Computed values

hydrogenated a-C containing 36 atom % H (C96H54 supercell), one CO2 molecule, lowest-energy solute site in one amorphous cell, centred 2.69 Å from the nearest atom of the solute-free host, minimum solute–host separation r(O–H) = 2.46 Å by r2SCAN on r2SCAN+rVV10 geometries (remark: not checked against measurements; the glass is a bond-switching model; for the intact gas, which may also react with the glass) -> solution energy (from the free gas, negative if bound) -0.13 eV
tantalum heminitride (Ta2N) (#162), tantalum-site manganese, Δμ_i ≤ 0 and vacancy E_f ≥ 0 as the only bounds on the rich limits, no limits from other compounds by RPBE on r2SCAN geometries (remark: not checked against measurements) -> solution energy (Ta-rich, Mn from bulk Mn) 1.36 eV, solution energy (N-rich, Mn from bulk Mn) 0.19 eV